DFT results

We ran RPBE on rescaled r²SCAN geometries on vacancy-trapped chlorine in titanium [P6₃/mmc] (vacancies in equilibrium, under 1 bar each of HCl and H2, if no compound forms) (remark: not checked against measurements) and found that its base-10 logarithm of the solid solubility of chlorine at 100 °C in atoms per matrix atom is -29.1, its base-10 logarithm of the solid solubility of chlorine at 400 °C in atoms per matrix atom is -18.0 and its base-10 logarithm of the solid solubility of chlorine at 800 °C in atoms per matrix atom is -12.8.
We ran r²SCAN+rVV10 on rescaled r²SCAN geometries on interstitial Cl in PtAl2 [Fm-3m] (Cl takes a site of Pt and pushes that atom out, under 1 bar of Cl2, if no compound forms) (remark: not checked against measurements; the lowest interstitial has a host atom off its site, which may take a high barrier to reach; in the undisturbed crystal it would dissolve less, bind to vacancies much more strongly and perhaps move faster) and found that its base-10 logarithm of the solid solubility of chlorine at 100 °C in atoms per matrix atom is -6.9, its base-10 logarithm of the solid solubility of chlorine at 400 °C in atoms per matrix atom is -5.3 and its base-10 logarithm of the solid solubility of chlorine at 800 °C in atoms per matrix atom is -4.5.
When chlorine in an interstitial position in Ti₂CN [I4₁/amd] (Cl takes a site of C and pushes that atom out, under 1 bar each of HCl and H2, if no compound forms) is calculated with r²SCAN+rVV10 on rescaled r²SCAN geometries (remark: not checked against measurements; the lowest interstitial has a host atom off its site, which may take a high barrier to reach; in the undisturbed crystal it would dissolve less, bind to vacancies much more strongly and perhaps move faster; the small cell strains the interstitial, raising its energy), the base-10 logarithm of the solid solubility of chlorine at 100 °C in atoms per matrix atom is -106.6, the base-10 logarithm of the solid solubility of chlorine at 400 °C in atoms per matrix atom is -61.3 and the base-10 logarithm of the solid solubility of chlorine at 800 °C in atoms per matrix atom is -40.2.
We ran PBEsol on rescaled r²SCAN geometries on chlorine in an interstitial position in molybdenum hemicarbide [Pbcn] (under 1 bar of Cl2, if no compound forms) (remark: not checked against measurements; the lowest interstitial has a host atom off its site, which may take a high barrier to reach; in the undisturbed crystal it would dissolve less, bind to vacancies more strongly and perhaps move faster) and found that its base-10 logarithm of the solid solubility of chlorine at 100 °C in atoms per matrix atom is -69.7, its base-10 logarithm of the solid solubility of chlorine at 400 °C in atoms per matrix atom is -40.9 and its base-10 logarithm of the solid solubility of chlorine at 800 °C in atoms per matrix atom is -27.5.